compound; space group; method; calculated band gap [eV]; expt.
orthorhombic Ca2Pd8B2H; Cmmm; r2SCAN+rVV10; 0.0; -
monoclinic RbHgF3; P2_1/m; HSE06; 4.1; -
wurtzite ZnO; P63mc; DD-r2SCANH with spin-orbit coupling; 3.3; band gap 3.3 eV (hexagonal)
Cs2SiP2; Ibam; GW (G0W0@r2SCAN); 2.6; -
β-CsBiS2; -; DD-r2SCANH with spin-orbit coupling; 2.6; band gap 1.43 eV (β, CsSbS2 type)
orthorhombic NOF; Pmn2_1; rev-vdW-DF2; 3.0; -
Zr(SeO3)F2; Pnma; r²SCAN; 4.5; -
triclinic KCO2(NO3); P1; r²SCAN; 3.9; -